monoclinic HfO$_{2}$, space group P21/c, with Ca on 3.12% and Mo on 3.12% of cation sites, fully relaxed, single Hf$_{30}$CaMoO$_{64}$ SQS; r²SCAN+rVV10; average effective coordination number of Ca 6.7; mean bond distance of Ca to its bonded neighbours 2.279 Å; average effective coordination number of Hf 6.7; mean bond distance of Hf to its bonded neighbours 2.124 Å; average effective coordination number of Mo 6.0; mean bond distance of Mo to its bonded neighbours 1.962 Å